Calculated properties

When diffusion of the interstitial O along the Σ3 (112)[1-10] symmetric tilt grain boundary in CsCl-type RhAl is calculated with PBEsol (remark: not checked against measurements), the E_seg relative to the same defect in bulk RhAl (negative = bound) is -1.69 eV.